Calculated properties

K2SnSe2 (P21/c, monoclinic) by r2SCAN+rVV10 => B_0 16 GPa
Pd6Pt3Cu (P21/m, monoclinic) by r²SCAN (remark: the magnetic order is undecided) => magnetic moment per atom 0.20 μ_B/atom
ScNi4Sn (F-43m, cubic), (311) surface, without spin polarization by r²SCAN => E_surf 1.83 J m-2
SrCaTiNbO6 (F-43m, cubic), (210) surface by r2SCAN+rVV10 => E_surf 1.63 J m-2
Mg15PdS16 (Im-3m, cubic) by r2SCANh => ρ 2.92 g/cm³, formation energy ΔE_cp relative to the most competing phases 37 meV atom⁻¹
Ag7Ga (P4/mmm, tetragonal) by r²SCAN => modulus of rigidity (G) 26 GPa, E-modulus 73 GPa
MgRh2S4 (Fd-3m, cubic) by HSE06 => calculated direct gap E_g^dir 2.25 eV, calculated band gap with SOC 2.16 eV
Pt5B2 (C2/c, monoclinic) by r²SCAN => cell volume per atom 13.0 Å³ per atom
MoSe11F72 (P-3, trigonal) by HSE06 => calculated band gap with SOC 5.96 eV
MgHgTe2 (R3m) by r2SCAN with spin-orbit coupling => signed inversion gap at the r2SCAN level (positive if normal, negative if inverted) 0.42 eV
BaSn3O4 (P-62c, hexagonal), element: Sn by r²SCAN => range of ¹¹⁹Sn Mössbauer isomer shifts across sites 0.00 mm/s, ΔE_Q(¹¹⁹Sn) 2.31 mm/s
NaSrFeF6 (P212121, orthorhombic), (010) surface by r2SCAN+U => E_vac − E_VBM 6.94 eV
As2SO6 (P21212, orthorhombic) by HSE06 => calculated energy band gap 5.79 eV
CaPdIn2 (Cmcm, orthorhombic), (010) surface by r²SCAN => ΔE_ads of undissociated H2 at the r²SCAN level -0.08 eV
rhombohedral barium cyanamide by r²SCAN => modulus of rigidity (G) 9 GPa, E-modulus 25 GPa
K2ZrGe2O7 (C2/c, monoclinic) by r²SCAN => ΔE_f -2.43 eV per atom
BaMgSi (P4/nmm) by r²SCAN => ρ 3.71 g/cm³, formation energy ΔE_cp relative to the most competing phases -98 meV atom⁻¹, crystal binding energy relative to isolated atoms 3.28 eV per atom, Fermi-level density of states 0.08 per eV per atom [measured: density = 3.76 g/cm³ (anti-PbFCl type, from cell volume, X-ray)]
Ba6Sc2Al4O15 (P2/c, monoclinic) by DD-RSH-CAM with spin-orbit coupling => calculated energy band gap 6.91 eV
LuCuGa2 (Cmcm, orthorhombic), (170) surface by r²SCAN => vacuum work function 4.06 eV
Tl2TiO3 (Pnma, orthorhombic) by HSE06 => calculated direct gap E_g^dir 2.86 eV, calculated band gap with SOC 2.72 eV
B-type dysprosium oxide, Br interstitial (Br_i) by r²SCAN (remark: 4f moments left out) => volume change on inserting one Br atom 31.7 Å³, change in total magnetic moment of the cell on adding one Br atom 1 Bohr magnetons
Co14Al (P42/mnm, tetragonal) by r²SCAN => magnetic moment per atom 1.68 μ_B/atom
DyMn6Ge6 (P6/mmm) by r²SCAN => modulus of rigidity (G) 97 GPa, E-modulus 235 GPa
NaLiBi2 (P4/mmm, tetragonal) by r²SCAN => calculated energy band gap 0.00 eV
Rh4SnSb (Cmcm, orthorhombic), (132) surface by RPBE => RPBE ΔE_ads(*H) -0.50 eV, OH adsorption energy (RPBE) 0.35 eV, ΔE(*H) − ΔE(*OH) (GGA-RPBE) -0.84 eV
Gd8CoAl7O24 (P-1) by HSE06 => magnetic moment per atom 0.00 μ_B/atom
Ti3Ru (Immm, orthorhombic), (001) surface by r²SCAN => E_surf 2.48 J m-2
Ag2GeTe2S (Cmc21, orthorhombic), Li interstitial (Li_i) by the study of a defect (r2SCAN+rVV10, against HSE06's band edges) => mid-gap defect formation energy in the most favourable chemical-potential limit 0.88 eV, interstitial formation energy at mid-gap (elemental reference) -1.34 eV
InAsS4 (I-4, tetragonal), Cl atom occupying a S lattice site (Cl_S) by r2SCAN+rVV10, against HSE06's band edges => donor ionization energy 1.54 eV, acceptor ionization energy ΔE_A from the valence band edge 1.44 eV, depth of the defect's deepest level from the nearer band edge 1.44 eV
Mn2Ni (Pnma, orthorhombic) by r²SCAN => mean formation energy of a set of vacancies 1.55 eV
Hf3Ti2Sb3 (P63/mcm, hexagonal) by r²SCAN => calculated energy band gap 0.00 eV
potassium pyrovanadate (K4V2O7) (C2/m, monoclinic) by r²SCAN => electron polaron level below the CBM 2.03 eV, electron self-trapping energy 0.81 eV